DFT results

ScNbIr2Sb2 (Pmn21), (100) surface, ending in ScNbIr2Sb2 over ScNbIr2Sb2 by r2SCAN -> Δz of surface Sc (positive away from the slab center) -0.02 Å, Δz of surface Nb (positive away from the slab center) -0.17 Å, Δz of surface Ir (positive away from the slab center) -0.19 Å, Δz of surface Sb (positive away from the slab center) 0.17 Å
Al2HfO5 (aluminum hafnium oxide) (#63), (100)-oriented surface, Al2HfO5-terminated, with Al2HfO5 beneath by r2SCAN -> Δz of surface Al (positive away from the slab center) -0.15 Å, Δz of surface Hf (positive away from the slab center) 0.05 Å
TiTa3O6 (titanium tantalum oxide) (#148), (10-11)-oriented surface, O-terminated, with O and Ta beneath by r2SCAN+U -> Δz of surface O (positive away from the slab center) -0.05 Å
(001)-oriented NbPS surface (#71), S-terminated, with Nb beneath by r2SCAN -> Δz of surface S (positive away from the slab center) -0.28 Å
MoSi (P4/nmm), (110) surface, ending in MoSi over MoSi by r2SCAN -> Δz of surface Mo (positive away from the slab center) -0.11 Å, Δz of surface Si (positive away from the slab center) 0.05 Å
SrBiTaO6 (strontium bismuth tantalum oxide) (#163), (0001)-oriented surface, terminated by a half layer of Sr, with 3 O beneath by r2SCAN -> Δz of surface Sr (positive away from the slab center) -0.55 Å
(11-20)-oriented ordered Mg0.2Zn0.8O surface (#156), MgZn4O5-terminated, with MgZn4O5 beneath by r2SCAN -> Δz of surface Mg (positive away from the slab center) -0.06 Å, Δz of surface Zn (positive away from the slab center) -0.25 Å, Δz of surface O (positive away from the slab center) 0.00 Å
Sc2Zn3 (Cmcm), (021) surface, ending in ScZn over Zn by r2SCAN -> Δz of surface Sc (positive away from the slab center) -0.29 Å, Δz of surface Zn (positive away from the slab center) -0.15 Å
Sc3ZrN4 (scandium zirconium nitride) (#65), (201)-oriented surface, Sc3ZrN4-terminated, with Sc3ZrN4 beneath by r2SCAN -> Δz of surface N (positive away from the slab center) -0.03 Å, Δz of surface Sc (positive away from the slab center) -0.08 Å, Δz of surface Zr (positive away from the slab center) -0.09 Å
In4Te3 (indium telluride) (#58), (100)-oriented surface, In-terminated, with InTe3 beneath by r2SCAN+rVV10 -> Δz of surface In (positive away from the slab center) -0.68 Å
BaAl2Si2 (barium aluminum silicide) (#62), (001)-oriented surface, Ba-terminated, with Si beneath by r2SCAN -> Δz of surface Ba (positive away from the slab center) -0.07 Å
Y2MgVO6 (yttrium magnesium vanadium oxide) (#14), (010)-oriented surface, terminated by 2 O, with Y beneath by r2SCAN+U -> Δz of surface O (positive away from the slab center) -0.24 Å
Ba3TiS5 (barium titanium sulfide) (#140), (101)-oriented surface, terminated by a half layer of S, with Ba beneath by r2SCAN+rVV10 -> Δz of surface S (positive away from the slab center) -0.31 Å
ZrGe2 (Cmcm), (001) surface, ending in half a plane of ZrGe2 over ZrGe2 by r2SCAN -> Δz of surface Zr (positive away from the slab center) -0.19 Å
Ba2VO4 (barium vanadium oxide) (#14), (010)-oriented surface, terminated by a half layer of Ba2O2, with Ba beneath by r2SCAN+U (remark: The ionisation energy lies outside the usual range, so it may be wrong) -> Δz of surface Ba (positive away from the slab center) -0.17 Å, Δz of surface O (positive away from the slab center) -0.32 Å
SiB3 (Imma), (011) surface, ending in 2 B over SiB3 by r2SCAN -> Δz of surface B (positive away from the slab center) -0.07 Å
(210)-oriented intermetallic ErPtZn surface (#62), Pt-terminated, with Er beneath by r2SCAN -> Δz of surface Pt (positive away from the slab center) -0.19 Å
EuPdCd (Pnma), (001) surface, ending in Cd over Pd by r2SCAN -> Δz of surface Cd (positive away from the slab center) -0.02 Å
(112)-oriented MgB2C2 surface (#64), terminated by a half layer of B4C2, with C beneath by r2SCAN -> Δz of surface B (positive away from the slab center) 0.02 Å, Δz of surface C (positive away from the slab center) -0.10 Å
(010)-oriented marcasite LiO2 surface (#58), O-terminated, with Li beneath by r2SCAN -> Δz of surface O (positive away from the slab center) 0.02 Å
(113)-oriented intermetallic In2SnBi2 surface (#12), terminated by In (out of InBi), with Bi (out of InBi) and In beneath by r2SCAN+rVV10 -> Δz of surface In (positive away from the slab center) -0.56 Å
(11-1)-oriented Ba2GeP2 surface (#14), P-terminated, with Ba beneath by r2SCAN+rVV10 -> Δz of surface P (positive away from the slab center) -0.09 Å
(130)-oriented Sc7GeS5 surface (#63), ScGe-terminated, with 2 Sc and 2 S beneath by r2SCAN -> Δz of surface Ge (positive away from the slab center) 0.02 Å, Δz of surface Sc (positive away from the slab center) -0.30 Å
Ca2HfO4 (calcium hafnium oxide) (#55), (010)-oriented surface, O-terminated, with Ca beneath by r2SCAN -> Δz of surface O (positive away from the slab center) -0.12 Å